Relaxed structures from a DFT study of a vacancy of O next to interstitial H in La2O3 (P-3m1); on the O site with 4 La at a mean 2.39 Å

They can include metastable forms, forms that only their symmetry keeps from distorting, and reference structures, such as a clean host or a free molecule. Many lattices were held, and may come from another functional. Learned potentials proposed many of the starting structures, and made any amorphous part.

A supercell with the defect (1 H, 48 La and 71 O atoms, charge -3, net moment 2 μB), relaxed in HSE06:
120
Lattice="0 13.6321 0 11.8057 -6.816 0 0 -6.816 -12.254" pbc="T T T"
O 9.867 -10.207 -12.221
O 7.872 -6.843 -12.231
O 11.798 -6.814 -12.225
O 4.118 -6.713 -12.188
O 9.718 -3.481 -12.2
O 5.874 -3.392 -12.221
O 1.967 -3.251 -12.194
O 3.943 0.001 -12.224
O 7.869 -0.026 -12.232
O 11.621 0.106 -12.189
O 1.968 3.181 -12.184
O 6.022 3.335 -12.2
La 11.781 -11.363 -10.755
La 5.907 -7.935 -10.756
La 3.96 -4.548 -10.754
La 9.835 -1.118 -10.756
La 0.024 2.255 -10.754
La 3.912 2.255 -10.753
La 1.969 5.688 -10.782
La 9.843 -7.962 -10.722
La 7.896 -4.54 -10.733
La 1.968 -1.16 -10.709
La 5.898 -1.147 -10.721
La 7.845 2.276 -10.733
O 7.881 -9.085 -10.063
O 1.968 -5.678 -10.127
O 9.851 -5.703 -10.065
O 7.86 -2.269 -10.063
O 5.891 1.114 -10.065
O 0.012 4.548 -10.126
O 3.925 4.547 -10.124
O 11.797 -9.085 -10.033
O 5.928 -5.669 -10.049
O 3.944 -2.269 -10.033
O 1.968 1.104 -10.019
O 9.812 1.148 -10.048
O 11.801 -11.368 -8.306
O 5.894 -7.956 -8.313
O 9.837 -7.964 -8.276
O 3.941 -4.552 -8.306
O 7.896 -4.543 -8.298
O 5.904 -1.148 -8.276
O 9.848 -1.139 -8.312
O 0.011 2.286 -8.306
O 3.924 2.285 -8.305
O 7.845 2.274 -8.297
O 1.968 5.69 -8.308
O 1.968 -1.156 -8.244
La 0.014 4.551 -7.659
La 3.922 4.551 -7.658
La 1.968 7.961 -7.658
La 11.797 -9.107 -7.61
La 5.92 -5.676 -7.641
La 9.86 -5.686 -7.638
La 3.945 -2.292 -7.61
La 7.88 -2.279 -7.637
La 1.967 1.137 -7.613
La 5.882 1.13 -7.638
La 9.821 1.141 -7.641
La 7.862 4.537 -7.637
O 11.704 -6.742 -6.159
O 1.969 -3.556 -6.164
O 5.953 -3.451 -6.188
O 4.038 0.073 -6.157
O 9.789 3.366 -6.188
O 1.968 3.469 -6.188
O 7.841 -6.812 -6.143
O 9.831 -3.388 -6.138
O 7.9 0.004 -6.142
O 11.803 -0.026 -6.139
O 5.909 3.428 -6.138
O 3.94 6.79 -6.139
La 9.851 -7.919 -4.595
La 3.897 -4.559 -4.595
La 11.783 -4.569 -4.594
La 7.845 -4.533 -4.613
La 1.968 -1.134 -4.615
La 5.89 -1.102 -4.595
La 9.843 -1.14 -4.61
La 3.959 2.246 -4.594
La 7.897 2.283 -4.614
La 1.968 5.649 -4.622
La 5.898 5.676 -4.61
La 0.039 9.073 -4.596
O 4.003 -2.315 -4.103
O 1.968 1.216 -4.091
O 11.739 4.501 -4.104
O 9.788 -5.655 -3.964
O 7.876 -2.271 -3.966
O 11.802 -2.27 -3.961
O 9.837 1.127 -3.96
O 5.953 1.161 -3.963
O 3.94 4.546 -3.96
O 7.866 4.545 -3.966
O 1.968 7.891 -3.958
O 5.905 7.943 -3.96
O 7.886 -4.552 -2.168
O 5.93 -1.188 -2.166
O 9.84 -1.137 -2.165
O 0.03 2.318 -2.162
O 3.905 2.317 -2.161
O 7.855 2.264 -2.168
O 11.749 2.27 -2.164
O 9.811 5.627 -2.167
O 1.968 5.693 -2.178
O 5.902 5.678 -2.164
O 3.992 9.085 -2.164
La 3.853 -2.23 -1.607
La 1.967 1.034 -1.61
La 0.083 11.403 -1.608
La 9.907 -5.721 -1.535
La 7.88 -2.296 -1.51
La 5.834 1.095 -1.535
La 9.812 1.141 -1.509
La 7.862 4.52 -1.51
La 0.024 4.563 -1.508
La 3.912 4.563 -1.508
La 1.968 8.019 -1.533
La 5.93 7.956 -1.509
H 1.967 -1.143 -0.91

A supercell with the defect (1 H, 48 La and 71 O atoms, charge -3), relaxed in HSE06:
120
Lattice="0 13.6321 0 11.8057 -6.816 0 0 -6.816 -12.254" pbc="T T T"
O 7.808 -0.009 -12.248
La 5.891 -7.963 -10.745
La 9.838 -8.004 -10.737
La 0.007 -4.589 -10.665
La 7.895 -4.593 -10.739
La 11.786 -4.592 -10.738
La 3.978 -4.521 -10.744
La 1.981 -1.144 -10.746
La 6.011 -1.069 -10.702
La 7.917 2.197 -10.657
La 3.899 2.305 -10.74
La 1.876 5.735 -10.704
La 9.829 -1.046 -10.617
O 7.844 -9.085 -10.094
O 5.903 -5.69 -10.072
O 9.841 -5.712 -10.062
O 2.045 -5.628 -10.097
O 7.887 -2.363 -10.127
O 0.026 -2.274 -10.091
O 3.946 -2.263 -10.118
O 1.969 1.125 -10.073
O 5.837 1.205 -10.124
O 0.006 4.45 -10.11
O 3.912 4.565 -10.104
H 11.455 0.199 -9.418
O 5.899 -7.938 -8.302
O 9.846 -7.912 -8.302
O 7.86 -4.554 -8.276
O 3.932 -4.547 -8.284
O 5.804 -1.178 -8.293
O 1.959 -1.125 -8.303
O 0.014 2.242 -8.269
O 3.951 2.275 -8.283
O 2.028 5.667 -8.306
O 0.026 -4.46 -8.197
O 7.856 2.374 -8.177
O 9.864 -1.322 -8.087
La 7.819 -2.225 -7.693
La 9.835 1.044 -7.702
La 5.997 1.093 -7.704
La 0.066 4.543 -7.671
La 1.917 7.927 -7.669
La 11.778 -9.054 -7.633
La 5.891 -5.674 -7.633
La 9.834 -5.658 -7.621
La 3.888 -2.289 -7.644
La 1.998 1.137 -7.634
La 3.971 4.535 -7.642
La 7.894 4.584 -7.641
O 7.869 -6.799 -6.087
O 11.796 -6.817 -6.074
O 1.966 -3.369 -6.08
O 5.848 -3.425 -6.108
O 3.873 -0.022 -6.092
O 7.791 -0.026 -6.136
O 2.02 3.404 -6.132
O 5.906 3.486 -6.061
O 0.133 6.764 -6.127
O 3.967 6.808 -6.103
O 9.851 -3.57 -5.995
O 9.832 3.568 -6.029
La 9.837 -1.163 -4.652
La 9.84 -7.973 -4.553
La 7.899 -4.564 -4.588
La 11.766 -4.568 -4.586
La 3.944 -4.535 -4.612
La 1.968 -1.132 -4.588
La 5.899 -1.133 -4.629
La 3.93 2.283 -4.621
La 7.868 2.298 -4.647
La 1.965 5.688 -4.617
La 5.904 5.678 -4.582
La 0.002 9.107 -4.646
O 7.873 -2.282 -3.98
O 11.803 -2.284 -3.974
O 5.895 1.146 -3.991
O 9.841 1.122 -4.035
O 1.973 7.96 -3.971
O 9.831 -5.712 -3.873
O 3.938 -2.266 -3.943
O 1.967 1.145 -3.935
O 3.934 4.552 -3.933
O 7.864 4.552 -3.894
O 5.904 7.955 -3.92
O 0.006 11.36 -3.903
O 11.799 -4.545 -2.155
O 1.969 -1.133 -2.155
O 5.915 -1.125 -2.214
O 9.836 -1.137 -2.242
O 3.941 2.283 -2.192
O 7.871 2.252 -2.232
O 11.802 2.254 -2.22
O 1.957 5.685 -2.192
O 3.928 9.095 -2.192
O 7.87 -4.54 -2.136
O 5.896 5.679 -2.133
O 9.844 5.658 -2.075
La 9.836 1.137 -1.557
La 3.955 -2.264 -1.513
La 7.879 -2.268 -1.515
La 11.789 -2.277 -1.517
La 1.971 1.143 -1.503
La 5.898 1.142 -1.542
La 7.863 4.513 -1.475
La 3.919 4.551 -1.508
La 1.973 7.956 -1.534
La 5.892 7.964 -1.491
La 0.015 11.331 -1.48
La 9.837 -5.684 -1.425
O 5.807 -3.339 -0.076
O 9.852 -3.3 -0.066
O 9.824 3.218 -0.077
O 2.004 3.441 -0.051
O 3.885 6.858 -0.052
O 0.104 0.012 -0.011
O 3.978 0.032 -0.049
O 7.874 -0.023 -0.024
O 11.798 -0.017 -0.017
O 5.938 3.337 -0.049
O 1.936 10.178 -0.042
